| compound | space group | system | functional | remark | result |
|---|---|---|---|---|---|
| gaseous GeClI3 | - | name: chlorotriiodogermane | ωB97M-V//ωB97X-D3(BJ) | - | I 5p component of the MO emptied upon vertical ionization 100 %; root-mean-square (RMS) radius of the orbital from which the electron is removed in vertical ionization 2.4 Å |
| germanium (Ge) | Fd-3m | relaxed shear on the (111) plane in the [11-2] direction at a fixed hydrostatic pressure of −2 GPa, stress and strain measured from equilibrium at that pressure | DFT-r2SCAN | - | relative volume change at 42% shear strain -3.9 % |
| acid dissociation equilibrium HCN ⇌ H⁺ + CN⁻ in aqueous solution | - | ligand, in any protonation state: cyanide | DLPNO-CCSD(T)/CBS//B3LYP-D4 plus ωB97M-V/SMD solvation with no outer waters and a literature proton hydration energy | the same calculation in ωB97M-V/SMD missed its lab check; the method's mean absolute error on like measurements is 3.2 log units | acid dissociation constant (pKa) at 25 °C 13.0 |
| bixbyite indium oxide | - | Zn substitutional on In (ZnIn), net charge 0, electron spin 1/2, host In site with 6 bonds to O averaging 2.19 Å, symmetry close to C2 | DD-PBE0 on HSE06 geometries | a lower, rearranged state exists | integrated spin density summed over all In sites -0.02 electrons; integrated spin density summed over all O sites 1.02 electrons; integrated spin density summed over all Zn sites 0.01 electrons |
| amorphous HfO2 with 6.7 OH per 100 Å² of surface | - | reaction [C4H9S]* + MoO2Cl2 → Cl* + [C4H9S]MoO2Cl at a full inhibitor layer of butanethiol (bound by BuSH + OH* → C4H9S* + H2O; 3.3 per nm²), less one molecule per cell,, surface cell area 1.19 nm², p = 10 Pa | transition-state theory on rev-vdW-DF2//r²SCAN+rVV10 | not checked against measurements; from a constrained structure, not a true saddle; one patch of a glass that a learned potential made; the constraint may raise the top; with estimated vibrations | log10 of the net rate per site in s⁻¹ at 250 °C, ignoring competing reactions 4.1; log10 of the net rate per site in s⁻¹ at 400 °C, ignoring competing reactions 3.5; log10 of the net rate per site in s⁻¹ at 550 °C, ignoring competing reactions 2.7 |
| B1-MgO/B1-BeO (110) superlattice | - | 7 and 1 cation planes in turn, stress-free, space group Pm, pseudocubic axes a ≤ b, single domain at 0 K and fixed strain | DFT (LDA) | not checked against measurements; r2SCAN+rVV10 misses the rise in permittivity seen in real (Be,Mg)O films | lowest eigenvalue of ε(0) 8.89; intermediate principal static relative permittivity 9.15; highest principal value of the static permittivity tensor 9.97 |
| aqueous cleavage of the Al-O bond of Al(OH)2(H2O)-OSi(OH)3 (a cluster model of a silicate of Al) by water | - | 3 extra explicit H2O, pure water, hydrolysis reaction | LC-ωPBE-D3(BJ)/SMD//B3LYP-D4 | this method missed its lab check; the change with temperature is unreliable; the metal has fewer neighbors than in many solids, so may react far more easily than its film; the metal may hold too few waters; ωB97M-V's barriers on metals are below measured ones; forms with a further bridge, which can be much lower, were left out | log10 of the pseudo-first-order Eyring rate constant per bond in s⁻¹ at 80 °C in pure water 6.6; log10 of the pseudo-first-order Eyring rate constant per bond in s⁻¹ at 160 °C in pure water 6.3 |
| an extra Li atom in amorphous ZnSnO3 | - | charge +1, mean over cells | DFT-r2SCAN | a learned potential made the glass | Bader charge of Li at the migration saddle point 0.89 e; saddle-point net spin moment for migration 0 μ_B; NN distance of Li (migration transition state, TS) 1.77 Å; strain energy of the glass at the transition state of migration 1.31 eV |
| gas-phase reaction YCl3(OH2) → YCl3 + H2O | - | - | a collision-limit estimate on CCSD(T)//PBE0-D3(BJ) | not checked against measurements | log10 of an upper bound on the high-pressure rate constant in s⁻¹ at 200 °C 3.5; log10 of an upper bound on the high-pressure rate constant in s⁻¹ at 300 °C 5.7; log10 of an upper bound on the high-pressure rate constant in s⁻¹ at 400 °C 7.3 |
| formation of the C2H4⁺/NbF5⁻ ion pair in electron collisions with free NbF5(C2H4) molecules | - | - | PBE0-D3(BJ)//ωB97X-D3(BJ) | not checked against measurements | thermochemical threshold E_th(0 K) 8.73 eV |
| Bi2Te3-type In2Te3 | R-3m | r2SCAN structure | LAK | without dispersion, so weakly bound layers or chains may lie too far apart | ballistic-limit conductance per cross-sectional area, current crossing the (0001) plane 0.133 ×10¹⁵ S/m²; ballistic-limit conductance per cross-sectional area, current crossing the (10-10) plane 0.0765 ×10¹⁵ S/m²; ballistic-limit conductance per cross-sectional area, current crossing the (11-20) plane 0.0759 ×10¹⁵ S/m²; ballistic-limit conductance per cross-sectional area, current crossing the (10-11) plane 0.0779 ×10¹⁵ S/m² |
| gas-phase dissociative electron attachment e⁻ + SnCl3(OMe) → SnCl2(OMe) + Cl⁻ | - | - | PBE0-D3(BJ)//ωB97X-D3(BJ) | not checked against measurements | thermochemical threshold E_th(0 K) -0.02 eV |
| 180° polarization domain wall on (11-20) in wurtzite-structure InN | - | polarity boundary, armchair orientation | HSE06 on r²SCAN+rVV10 geometries | not checked against measurements | DW energy 233.9 mJ/m²; domain-wall motion barrier per unit wall area 210.0 mJ/m² |
| dissociative electron attachment to gas-phase SnH(NH2)2 yielding Sn(NH2)2⁻ + H | - | - | ωB97M-V//ωB97X-D3(BJ) | not checked against measurements | thermochemical threshold E_th(0 K) 0.98 eV |
| Al2 H2 Sr1 | P-3m1 | cell and coordinates from the r²SCAN meta-GGA | LAK | its Fermi surface is small, so slight doping could change this greatly | resistivity–mean free path product for transport along a, constant-λ approximation 167 ×10⁻¹⁶ Ω m²; product of bulk resistivity and electron mean free path for current along c, with constant mean free path 227 ×10⁻¹⁶ Ω m²; constant-mean-free-path ρλ (harmonic mean over the three principal axes) 184 ×10⁻¹⁶ Ω m² |
| pristine (100) facet of Cu | - | ordered monolayer of the phosphonic acid C8H19O3P (R-PO(OH)2 → RPO3H* + ½ H2, R = octyl) | BEEF-vdW on rev-vdW-DF2 geometries | not checked against measurements; a small difference, which magnifies errors | reaction energy ΔE_r per molecule inserted into the monolayer (from 3.94 to 4.51 molecules/nm², negative if downhill) -2.6 eV |
| initially clean TiN(100) after adsorption of 11.2 O atoms per nm² | - | reaction H2O(g) → O(surface) + H2(g), 0.71 nm² surface cell | RPBE//r²SCAN+rVV10 | not checked against measurements; a rebuilt layer, which a real surface needn't reach; the slab may be too thin | coverage-averaged reaction energy, 0 → this coverage -0.46 eV |
| activated complex for hydrogen diffusion into the (111) face of rhodium | - | the most weakly bound atom of an adsorbed layer of 10.6 H atoms/nm² (6 per cell), with the others left on the surface, between its most stable site up to 2.15 Å deep and that 2.15 to 4.3 Å deep | rev-vdW-DF2 | - | maximum displacement d_max of any host atom in response to all H in the supercell 0.12 Å; total host strain energy E_strain from all H atoms in the cell 0.41 eV |
| an extra Cu atom in amorphous Zr61Ni39 | - | relaxed from the largest voids, mean over sites | PBEsol on r²SCAN geometries | not checked against measurements; a learned potential made the glass | formation energy with μ_Cu = E(bulk Cu) 0.12 eV |
| divanadium nitride (V2N) | P-31m | diffusion of interstitial W | optB86b-vdW on r²SCAN geometries | not checked against measurements; a lower path may be missing | barrier to migration parallel to the (001) plane 1.87 eV; solution energy at the highest saddle point, relative to bulk W 8.00 eV; migration barrier for purely interstitial diffusion, without occupying a host lattice site 2.26 eV |
| Al3 Ru2 | I4/mmm | Si substitutional on Al (SiAl), Al 2a site | LAK + defect scattering theory | not checked against measurements | Tr(Δρ_0)/(3c) (c → 0) 2.13 μΩ cm per at.% |
| O on Se's site in free-standing monolayer WSe2 (2H) under 4% biaxial tension | - | - | DFT-HSE06 | such sites, shapes and spins missed their lab check | net magnetic moment from spin at q = 0 0.0 μ_B; shortest O–W bond length, charge state 0 2.08 Å; Bader net charge on oxygen in charge state 0 -1.17 e |
| alpha-quartz silica | P3221 | Os substitutional on Si (OsSi), charge +1, spin 1/2, about C2 symmetry, nucleus: O with 2 Si at 1.60 to 1.63 Å, 3.47 Å from the atom with the most spin, mean of 2 alike | DFT-HSE06 | - | ¹⁷O Fermi contact term -0.72 MHz; anisotropic ¹⁷O hyperfine coupling constant b (A∥ = a + 2b) -0.42 MHz; electric quadrupole interaction constant eQV_zz/h of O-17 -5.36 MHz; electric field gradient asymmetry parameter 0.29; spin-up minus spin-down electron count in the atom's Voronoi cell 0.001 electrons; l = 1 component of the spin population in the atom's PAW sphere 0.001 electrons |
| H-terminated Si(100)-(2×1) (one H per dimer atom) | - | band of the Si-H stretch of SiH bonded to three Si (one mode per cell) at the reacting site before the step Si-H* + Hf(NEtMe)4 → Si-NEtMe* + HfH(NEtMe)3, cell area 1.2 nm² | rev-vdW-DF2 | - | average length of the stretching bonds 1.505 Å |
| non-crystalline RuO2 skin on Ru(0001) carrying 3.8 OH groups per nm² (native oxide of ruthenium, modelled) | - | HfCl4 adsorbed on a full inhibitor layer of acetic acid (bound by AcOH + OH* → C2H3O2* + H2O; 3.8 per nm²), less one molecule per cell,, 1.57 nm² supercell | transition-state theory on r²SCAN+rVV10 | not checked against measurements; a better pose may have been missed; one patch of a glass that a learned potential made; the reference layer relaxed to a lower form; with estimated vibrations | Arrhenius E_des for intact molecular desorption at 250 °C 1.77 eV; log₁₀ of the Arrhenius prefactor for desorption of the intact molecule, in s⁻¹, at 250 °C 18.7; log10 of the rate coefficient for molecular desorption in s⁻¹ at 150 °C -2.4; log10 of the rate coefficient for molecular desorption in s⁻¹ at 250 °C 1.6; log10 of the rate coefficient for molecular desorption in s⁻¹ at 350 °C 4.4 |
| a-InGaZnO (In:Ga:Zn = 2:1:1) | - | O atom (bonded to 3 In; 3.31 Å from the defect) at an O vacancy holding two H (charge +2; as one H on metal and a hydroxyl; the missing O was bonded to 2 In and 2 Zn; nearest metals Zn at 1.9 Å, In at 2.2 Å, In at 2.2 Å, Zn at 2.6 Å and Zn at 3.5 Å) | LAK on r²SCAN geometries | such values missed their lab check; a learned potential made the glass | NQCC C_Q for ¹⁷O 3.80 MHz |
| clean (0001) surface of ruthenium | - | reaction [C4H9N]H* + Hf(NMe2)4 → [C4H9N]Hf(NMe2)3* + HNMe2 (Hf(NMe2)4 = tetrakis(dimethylamido)hafnium) at a full inhibitor layer of butylamine (bound by BuNH2 → C4H10N* + ½ H2; 2.5 per nm²), surface cell area 1.57 nm², p = 10 Pa | transition-state theory on rev-vdW-DF2//r²SCAN+rVV10 | not checked against measurements; an unconfirmed saddle; with estimated vibrations | Arrhenius activation energy of the reaction from the adsorbed state at 250 °C 0.93 eV; log10 of the rate constant from the adsorbed state in s⁻¹ at 250 °C -0.4; log10(k_−1/s⁻¹) for the reverse step at 250 °C 10.0; log10 of the probability of reaction per gas-surface collision at 250 °C -12.6 |
| cobalt aluminide (CoAl) | Pm-3m | randomly distributed O interstitials, 2.8 defects per 100 lattice sites | DFT-PBEsol | the interstitials may not be on their most stable site | rms displacement u_rms of atoms from their lattice sites 0.11 Å; largest principal strain against the perfect crystal at equal volume (in any cell, uncertain by up to 2 points) 0.7 %; mean number of aluminum neighbours around an interstitial 3.6; mean number of cobalt neighbours around an interstitial 2 |
| the reaction acac* → CH3C(O)CHC(CH2)O* + H* on Co(0001) | - | acac: acetylacetonate | rev-vdW-DF2 | - | C-H bond length in the transition state (breaking bond) 1.54 Å; magnitude of the imaginary frequency at the transition state in the rigid-slab approximation 992 cm-1; total net Bader charge of the adsorbed species in the TS geometry -1.22 e; zero-point vibrational energy correction to the forward reaction barrier -0.16 eV |
| a-InGaZnO (In:Ga:Zn = 1:2:1) | - | In atom (with a share of the trapped electrons; neighbours O at 2.16, 2.16 and 2.17 Å; nearest metal Ga at 2.75 Å; 1.55 Å from the defect) at an O vacancy (charge 0; the missing O was bonded to 1 In and 2 Ga; nearest metals In at 1.6 Å, Ga at 1.7 Å, Ga at 2.1 Å, Ga at 3.5 Å and Ga at 3.7 Å) | LAK ΔSCF on r²SCAN geometries | not checked against measurements; a learned potential made the glass | ΔBE(In 3d) relative to the In mean in the defect-free film -0.75 eV |
| CuAu-I GaAlAs2 | - | Cu substitutional on Al (CuAl), ordered alloy | DD-RSH-CAM | a further charge may be stable; this method missed its lab check | maximum stable charge state 0.00 e; minimum stable charge state -2 e |
| free pair of neutral arsenic and palladium atoms | - | lowest-energy spin-unrestricted solution found | scalar-relativistic r²SCAN | spin-contaminated, so the true ground state's may differ | number of unpaired electrons (n_α − n_β) at r = 0.3 Å 1 |